DFT results

formula	space group	system	theory	remark	result
SbScSe3	No. 11	electrons	HSE06+SOC	-	Seebeck coefficient at room temperature and a carrier concentration of 1e+18 cm⁻³ -504 μV K⁻¹; Seebeck coefficient at room temperature and a carrier concentration of 1e+19 cm⁻³ -306 μV K⁻¹; Seebeck coefficient at room temperature and a carrier concentration of 1e+20 cm⁻³ -118 μV K⁻¹; Seebeck coefficient at room temperature and a carrier concentration of 1e+21 cm⁻³ -25 μV K⁻¹
BCuS2	No. 122	-	r2SCAN	signs depend on the cell's orientation	ionic Pockels tensor component r41^ion -0.27 pm/V; ionic Pockels tensor component r63^ion 0.13 pm/V
manganese(III) oxyhydroxide	No. 62	at T = 600 K	r2SCAN+U	-	median mean free path of heat-carrying phonons 17 nm; κ-weighted median phonon speed 3.8 km s⁻¹; median lifetime of the phonons responsible for heat conduction 4.0 ps
BaS2	Immm	-	r2SCAN+rVV10 and r2SCAN	-	wavenumber of the most intense infrared band 156 1/cm; absolute infrared intensity of the most intense band 217 km/mol; total IR intensity 494 km/mol; frequency of the highest polar LO mode 233 1/cm